Simulation summary

DFT (PBEsol) predicts that tetragonal TlAlPo₂ (I4/mcm) has an E_form of -0.2 eV atom⁻¹.

r2SCAN meta-GGA gives monoclinic In₃GaV₄O₁₆ (C2) an E_form of -2.3 eV atom⁻¹.

DFT (PBEsol) gives trigonal TiSi₃C₄ (P3m1) an E_form of -0.2 eV atom⁻¹.

DFT-LDA predicts that a freestanding sheet of hexagonal LiC₁₂ (P6/mmm) (layer count 1) (remark: doubtful: it includes the strain energy of another functional's geometry) has an E_form of 0.0 eV atom⁻¹.